{"formula": "tetragonal TiIr8", "sg": "No. 139", "case": "(110) surface, 23.0 Å thick", "xc": "OFR2", "remark": "doubtful: it includes the strain energy of another functional's geometry", "surface energy γ [J/m^2]": 2.97}
{"formula": "trigonal NbW4CN4", "sg": "No. 156", "case": "As incorporated on the N sublattice (site 2 of 4), 1-in-16 replacement", "xc": "HSE", "D(E) averaged from about 0.4 eV below to about 0.4 eV above EF [states/eV per atom]": 0.213}
{"formula": "cubic TaNbVW", "sg": "No. 216", "case": "(110) surface, 6.7 Å thick", "xc": "r2SCAN+SOC", "workfunction [eV]": 4.79}
{"formula": "MgCdZn3Te5", "sg": "Imm2", "case": "(100) surface, 6.6 Å film", "xc": "PET-MAD-S 1.6 (machine-learned potential)", "surface energy γ [J/m^2]": 0.37}
{"formula": "tetragonal Al3P2As", "sg": "No. 115", "case": "neutral missing Al atom (site 4 of 4), supercell of 48 atoms", "xc": "GGA-PBEsol", "remark": "doubtful", "net spin magnetic moment per cell [Bohr magnetons]": 0.166, "largest atomic spin magnetic moment [Bohr magnetons]": 0.017}
{"formula": "triclinic Sn2HgBi2", "sg": "No. 2", "case": "(100) surface, 13.2 Å thick", "xc": "GGA-PBEsol", "surface energy γ [J/m^2]": 0.48}
{"formula": "monoclinic Ca3Mg2Al", "sg": "No. 10", "case": "neutral antisite Mg on the Al sublattice, relative to the pure elements, supercell of 48 atoms", "xc": "LDA", "remark": "doubtful: it includes the strain energy of another functional's geometry", "formation energy [eV]": 0.16}
{"formula": "cubic CoSeS", "sg": "No. 198", "case": "(001) surface, 5.6 Å thick", "xc": "r²SCAN", "E_vac − E_VBM [eV]": 5.12}